Be16SnSi15As32 (space group I-4) by r²SCANh => formation enthalpy -0.3 eV/atom
ScZrN2 (space group P4/mmm), (110) surface by RPBE (remark: on (110), with the saddle 0.14 eV below the gas) => RPBE activation energy for H2O dissociation from the gas phase 0.00 eV
Ti16Cu32H (space group Fmm2), no spin by DFT-r2SCAN => volume 13 Å^3/atom
AgHg2AlS4 (space group I-42m), (102) surface by DFT-r2SCAN => r2SCAN molecular adsorption energy of CH4 -0.14 eV
BaSb2O4 (space group C2/m) by r²SCAN+rVV10 => formation enthalpy -2.0 eV/atom
TaFeIr2 (space group P4/mmm), neutral vacancy on the Fe sublattice (V_Fe), Fe-rich by DFT-r2SCAN => defect formation enthalpy ΔH_f 2.2 eV
Y2AsO (space group R-3m) by r²SCAN+rVV10 => theoretical electronic band gap 0.0 eV
ZrSi26C27 (space group F-43m) by r²SCANh => volume 10 Å^3/atom